DFT results

1. chromium diselenide (Pa-3, #205): PBEsol density of states within about 0.4 eV of the Fermi level 0.441 states/eV per atom, spin polarisation near the Fermi level -23.73 %, largest spin moment on one atom 2.367 μB
2. WNb2C3 (Cm): HSE06 volume 11.0 Å³ per atom
3. Y₂Se₂Te (Immm, #71): PBEsol volume 30.9 Å³ per atom
4. Zr₃CuGa₅ (P-62m, #189): HSE06 density of states within about 0.2 eV of the Fermi level 0.476 states/eV per atom
5. Ba₂SrO₃ (Immm, #71): mBEEF volume 20.1 Å³ per atom
6. TaTiW₂ (Imm2, #44): MACE-MPA-0 (machine-learned potential) bulk modulus 232 GPa
7. Ga₂Al₃P₃As₂ (R3m, #160), under biaxial strain of +0.5% in the (0001) plane: BLYP calculated smallest direct gap 1.270 eV
8. Cd₂Zn₃S₃Se₂ (Imm2, #44): Stillinger-Weber (force field) lowest optical phonon at the zone centre (negative if imaginary) 54.64 cm⁻¹